optB86b-vdW on r2SCAN geometries gives an Au substitutional on Zr in ZrB2 (space group P6/mmm) (remark: not checked against measurements; may not be converged with the cell's size) a solution energy (against bulk Au and bulk Zr) of 6.53 eV.
rev-vdW-DF2 gives the reaction WCl5* → WCl4* + Cl* on Si-terminated tetragonal WSi2(112) precovered with 18.5 W per nm² (1.24 nm² cell) (remark: this method missed its lab check on clean surfaces' barriers; the layer is metastable; the saddle is mainly another motion than the bond's breaking; further bonds break past the saddle) an energy of the transition state relative to the gas-phase reactant of -7.96 eV and an energy of the transition state less that on the clean surface, both relative to the gas of -5.16 eV.
r2SCAN with semicore states predicts that an O atom (bonded to 3 Ga at 1.88 to 1.94 Å) (the lower in coupling of 2 such) in amorphous Ga2O3 (defect-free, quenched sample 7) (remark: such values missed their lab check; a learned potential made the glass) has a quadrupole coupling C_Q of ¹⁷O of 6.05 MHz.
r2SCAN ΔSCF on r2SCAN+rVV10 geometries predicts that a surface Hf atom (bonded to 6 O, and to F of the adsorbate; 1.1 Å below the adsorbate-free surface's top heavy atom) beside intact adsorbed HF on hydroxylated m-HfO2(001) at a bridging OH coverage of 7.6 nm⁻² (adsorption density 0.95 nm⁻²) (remark: its lab check passed, but had no case like this; its calibration, in a metal, may not carry over; at best metastable, as a reacted form is lower; less sure for a transition metal in a compound) has a core-level Hf 4f7/2 binding energy (from the vacuum level of the adsorbate-free surface, calibrated to one measured line) of 21.61 eV.
transition-state theory with Eckart tunneling on PBE0-D3(BJ)//ωB97X-D3(BJ) predicts that the gas-phase oxidative addition Ni(CO)3 + H2S → NiH(SH)(CO)3 (remark: the same calculation in ωB97M-V missed its lab check on rates; may be far slower at low pressure) has a log10 of the rate constant in cm³ molecule⁻¹ s⁻¹ (100 °C, high-pressure limit) of -25.9, a log10 of the rate constant in cm³ molecule⁻¹ s⁻¹ (200 °C, high-pressure limit) of -23.1, a log10 of the rate constant in cm³ molecule⁻¹ s⁻¹ (300 °C, high-pressure limit) of -21.3 and a log10 of the rate constant in cm³ molecule⁻¹ s⁻¹ (400 °C, high-pressure limit) of -20.0.
DD-r2SCAN + one-dimensional multiphonon theory with HSE06 coupling predicts that Mn on B's site in BN (space group F-43m) (net spin 3 μB at charge +1 and 4 μB at charge 0, in a metastable form at charge +1) (remark: the carrier changes its orbital on the way; from an extrapolated curve; such values missed their lab check badly, and real capture can be far faster) has a direct multiphonon capture cross-section at 300 K (hole capture at charge 0) of 4.9e-19 cm².
r2SCAN + T-matrix and Boltzmann transport gives interstitial Co in wurtzite AlN (defect charge -1, conc. 1E20 cm-3, w/o free-carrier scattering, directional avg.) (remark: this method missed its lab check on dopants that give free carriers; the defect's scattering is probably a little low) a lattice thermal conductivity at 200 K of 199 W/(m K), a lattice thermal conductivity at 400 K of 107 W/(m K) and a lattice thermal conductivity at 600 K of 76.9 W/(m K).
DD-PBE0 on HSE06 geometries gives Al on Zr's site next to Y on Zr's site in HfZrO4 (space group Pc) (polar orthorhombic phase, Hf and Zr in alternate (001) planes, charge -1, spin 1/2, about C1 symmetry, nucleus: O with 1 Al at 1.91 Å, 1 Hf at 2.30 Å and 1 Y at 2.58 Å, with the most spin) (remark: this charge is never the stable one) an isotropic ¹⁷O hyperfine coupling a of -46.4 MHz, an axial ¹⁷O hyperfine coupling b (A∥ = a + 2b) of -110 MHz, a quadrupole coupling eQVzz/h of ¹⁷O of -11.6 MHz and a net spin on the atom (in its Voronoi cell) of 0.716 electrons.
HSE06-D3(BJ) on r2SCAN+rVV10 geometries gives a 6-layer stack of MoS2 in AbA BcB AbA BcB CaC AbA stacking (sites lettered from the bottom, anions in capitals) (remark: not checked against measurements) an electrostatic potential step (vacuum above minus below) of -153.0 mV and an out-of-plane 2D polarization (positive upward) of -1.355 pC/m.
transition-state theory on r2SCAN+rVV10 with PBEsol's prefactor predicts that a single Fe adatom at a close-packed step of Ta(110) (remark: this method missed its lab check on barriers; the slab's magnetism may be an artefact; the prefactor is assumed, and may be tenfold off) has a rate per path of descending the step by exchange (25 °C) of 16 s⁻¹, a rate per path of descending the step by exchange (100 °C) of 2900 s⁻¹, a rate per path of descending the step by exchange (250 °C) of 1.1e+06 s⁻¹ and a rate per path of descending the step by exchange (400 °C) of 2.8e+07 s⁻¹.
LAK on r2SCAN geometries predicts that an In atom (neighbours O at 2.13, 2.14 and 2.32 Å; H at 2.38 Å; nearest metal Zn at 2.97 Å; 2.38 Å from the defect) with the most spin in its sphere at an O vacancy holding one H (charge 0; as H on metal; the missing O was bonded to 2 In and 1 Ga; nearest metals Ga at 1.8 Å, In at 2.4 Å, In at 2.5 Å, Ga at 3.1 Å and Zn at 3.2 Å) in amorphous multicomponent oxide with In, Ga and Zn cations in a mole ratio of 3:1:2 (remark: not checked against measurements; a learned potential made the glass; it may ionize in a larger cell; the isotropic part lacks core polarization; this form is never the stable one in HSE06) has an isotropic ¹¹⁵In hyperfine coupling of 7273 MHz, a principal ¹¹⁵In hyperfine value (smallest in size) of 7194 MHz, a principal ¹¹⁵In hyperfine value (middle in size) of 7196 MHz and a principal ¹¹⁵In hyperfine value (largest in size) of 7428 MHz.
optB88-vdW//rev-vdW-DF2 predicts that the surface reaction AlCl3* → AlCl2* + Cl* on aluminum-terminated RuAl(100) precovered with 11.2 CO/nm² (surface cell area 1.07 nm²) (remark: the same calculation in rev-vdW-DF2 missed its lab check on clean surfaces' barriers; it may split as it lands; the saddle has no imaginary mode on a rigid slab; the layer rearranges into a higher form than its reference, and a lower one may exist) has an activation barrier from the adsorbed reactant of 1.91 eV.
HSE06 gives a Mo substitutional on Ti in rutile TiO2 (space group P4_2/mnm) (charge -1, spin 3/2, about D2h symmetry, nucleus: O with 2 Ti at 1.90 to 1.92 Å and 1 Mo at 2.06 Å, 2.06 Å from the atom with the most spin, mean of 4 alike) a net p spin on the atom (in its PAW sphere) of 0.003 electrons.
HSE06 gives interstitial Fe in ordered PbZr0.5Ti0.5O3 (space group R3m) (remark: a lower state may be missing; less sure for a partly filled d or f shell; a charge may not be stable; the host's gap is unsure; this method missed its lab check) a transition level above valence band (+5/+4) of 0.23 eV, a transition level below conduction band (+5/+4) of 3.69 eV, a transition level above valence band (+2/+1) of 3.00 eV, a transition level below conduction band (+2/+1) of 0.92 eV, a transition level above valence band (+1/0) of 3.14 eV and a transition level below conduction band (+1/0) of 0.78 eV.
r²SCAN predicts that a silicon vacancy with 3 added hydrogen atoms near the interface of Si2N2O on silicon(001) (at a depth of 3.5 Å in the Si from interface 1) (remark: one site in one model; shallow levels aren't counted; includes a wider rearrangement of the stack; a broken-symmetry spin state) has a stable charge with the Fermi level at the VBM of Si of 1 e and a stable charge with the Fermi level at the CBM of Si of 0.00 e.
G0W0@ωB97X-D3(BJ)//ωB97X-D3(BJ) gives gaseous GaCl2(OtBu) (name: (tert-butoxo)dichlorogallium) (remark: not checked against measurements) a binding energy of occupied level 8 (counted from the highest, with levels of like energy grouped) of 13.7 eV, a binding energy of occupied level 9 (counted from the highest, with levels of like energy grouped) of 14.4 eV, a binding energy of occupied level 10 (counted from the highest, with levels of like energy grouped) of 15.2 eV, a binding energy of occupied level 11 (counted from the highest, with levels of like energy grouped) of 15.8 eV, a binding energy of occupied level 12 (counted from the highest, with levels of like energy grouped) of 16.5 eV and a binding energy of occupied level 13 (counted from the highest, with levels of like energy grouped) of 18.9 eV.
LAK on r2SCAN geometries predicts that Pb-doped β-Ga2O3 (C2/m, 4.17% of Ga sites substituted, 1.6×10²¹ cm⁻³) (neutral impurity under periodic boundary conditions, site surrounded by 6 O, site-symmetry group m (C_s), cell held at the undoped r2SCAN lattice, without spin-orbit coupling) (remark: not checked against measurements; another form is close in energy, and other methods may prefer it) has a shift on doping of the lowest level into which the valence band edge splits (minority spin) of -0.047 eV, a spectral weight of the lowest level into which the valence band edge splits (minority spin) of 13 %, a shift on doping of the second-lowest level into which the valence band edge splits (minority spin) of 0.024 eV and a spectral weight of the second-lowest level into which the valence band edge splits (minority spin) of 74 %.
r2SCAN on HSE06 geometries gives a Cu substitutional on Y in cubic Y2O3 (space group Ia-3) (defect charge +1, S = 1/2, Y position (6 × O, d_avg = 2.28 Å), ~C1 point symmetry) a net spin on all the Cu atoms of 0.00 electrons, a net spin on all the O atoms of 1.02 electrons and a net spin on all the Y atoms of -0.03 electrons.
harmonic transition-state theory on r2SCAN+rVV10//rev-vdW-DF2 gives the reaction TaCp(CO)4* → TaCp(CO)3* + CO* on N-terminated ε-TaN(10-11) (remark: the same calculation in rev-vdW-DF2 missed its lab check on barriers) a log10 of the forward rate constant in s⁻¹ (200 °C) of 7.4, a log10 of the forward rate constant in s⁻¹ (300 °C) of 8.6, a log10 of the forward rate constant in s⁻¹ (400 °C) of 9.4, a log10 of the backward rate constant in s⁻¹ (300 °C, per site at unit coverages) of -11.7 and a log10 of the reaction probability per collision from the gas (300 °C) of 0.0.
r2SCAN+rVV10 with HSE06 band edges gives Te on Se's site in alpha-GeSe (space group Pnma) an only stable charge of 0.00 e.
BEEF-vdW on rescaled rev-vdW-DF2 geometries gives inward diffusion of Si at the Al-terminated θ-CuAl2(001) surface (1.4 Si atoms/nm², from its most stable site on the surface to that 2.15 to 5 Å deep) (remark: not checked against measurements; the saddle leads to a state with a displaced host atom) an overall barrier (without zero-point energy) of 1.93 eV.
harmonic transition-state theory on optB88-vdW//rev-vdW-DF2 gives the reaction AlCpCl* → Al(Cp)* + Cl* on Al-terminated NiAl(100) (remark: the same calculation in rev-vdW-DF2 missed its lab check on barriers; an adsorbate's ring lies on the surface, and has nearly left its metal) a log10 of the forward rate constant in s⁻¹ (200 °C) of 8.2, a log10 of the forward rate constant in s⁻¹ (300 °C) of 9.0, a log10 of the forward rate constant in s⁻¹ (400 °C) of 9.6 and a log10 of the backward rate constant in s⁻¹ (300 °C, per site at unit coverages) of 7.8.
HSE06 predicts that the C–vacancy complex (C_N–V_O) in sinoite (Si2N2O) (most favourable atomic arrangement for each defect charge) (remark: not checked against measurements) has a relaxation volume (charge 0) of -3.8 Å³.
DD-RSH-CAM predicts that a Pt substitutional on Sc in ordered Sc0.125Al0.875N (space group Cm) (chemically ordered alloy) has a distance from the Pt atom to its nearest neighbour, N (charge 0) of 2.07 Å, a displacement of the Pt atom from the lattice site (charge 0) of 0.09 Å, a distance from the Pt atom to its nearest neighbour, N (charge -1) of 2.11 Å, a displacement of the Pt atom from the lattice site (charge -1) of 0.33 Å, a distance from the Pt atom to its nearest neighbour, N (charge -2) of 2.08 Å and a displacement of the Pt atom from the lattice site (charge -2) of 0.51 Å.